First-principles data

Within r²SCAN-D4//ωB97X-D3(BJ), the gas-phase ion-pair formation e⁻ + IrCl2Br2 → IrCl2Br⁺ + Br⁻ + e⁻ (remark: not checked against measurements; a ground state's spin is unsure) is found to have a 0 K thermochemical limit for the reaction of 7.76 eV.

Within PBE0-D3(BJ)//ωB97X-D3(BJ), the gas-phase ion-pair formation e⁻ + Ni(CO)2(CNMe) → Ni(CO)2⁺ + CNMe⁻ (as loosely held pieces) + e⁻ (CNMe: methyl isocyanide) (remark: not checked against measurements; the double hybrid and the other functionals disagree) is found to have a 0 K thermochemical limit for the reaction of 9.42 eV.

the gas-phase dissociative ionization e⁻ + GeH2(OMe) → GeH(OMe) + H⁺ + 2 e⁻ was studied in ωB97M-V//ωB97X-D3(BJ) (remark: not checked against measurements), where its 0 K thermochemical limit for the reaction equals 15.14 eV.

Within PBE0-D3(BJ)//ωB97X-D3(BJ), the gas-phase dissociative ionization e⁻ + Rh(OH)3 → Rh(OH)2 + OH⁺ + 2 e⁻ (remark: not checked against measurements) is found to have a 0 K thermochemical limit for the reaction of 15.60 eV.

Within CCSD(T)//ωB97X-D3(BJ), the gas-phase dissociative ionization e⁻ + ZrCpMe2 → ZrCpMe⁺ + CH3 + 2 e⁻ (remark: not checked against measurements) is found to have a 0 K thermochemical limit for the reaction of 8.81 eV.

Within PBE0-D3(BJ)//ωB97X-D3(BJ), the gas-phase electron-impact dissociative ionization AlF3(CO) + e⁻ → CO⁺ + AlF3 + 2e⁻ (remark: not checked against measurements) is found to have a 0 K thermochemical limit for the reaction of 14.62 eV.

Within PBE0-D3(BJ)//ωB97X-D3(BJ), the gas-phase dissociative electron attachment e⁻ + MgH(tBu) → MgH + tBu⁻ (remark: not checked against measurements) is found to have a 0 K thermochemical limit for the reaction of 2.06 eV.

the gas-phase dissociative ionization e⁻ + AlH2(nBu) → AlH(nBu) + H⁺ + 2 e⁻ was studied in ωB97M-V//ωB97X-D3(BJ) (remark: not checked against measurements), where its 0 K thermochemical limit for the reaction equals 17.14 eV.

Within ωB97M-V//ωB97X-D3(BJ), the gas-phase dissociative ionization e⁻ + Si(iPr)F3 → Si(iPr)F2 + F⁺ + 2 e⁻ (remark: not checked against measurements) is found to have a 0 K thermochemical limit for the reaction of 24.46 eV.

Within PBE0-D3(BJ)//ωB97X-D3(BJ), the gas-phase dissociative electron attachment e⁻ + InH2(NHMe) → InH2⁻ + NHMe (remark: not checked against measurements) is found to have a 0 K thermochemical limit for the reaction of 1.50 eV.

dissociative electron attachment to gas-phase RhOI2 yielding I⁻ and RhOI was studied in PBE0-D3(BJ)//ωB97X-D3(BJ) (remark: not checked against measurements), where its 0 K thermochemical limit for the reaction equals -0.96 eV.

Within ωB97M-V//ωB97X-D3(BJ), the gas-phase ion-pair formation e⁻ + VO(OH)2 → VO(OH)⁺ + OH⁻ + e⁻ (remark: not checked against measurements) is found to have a 0 K thermochemical limit for the reaction of 11.03 eV.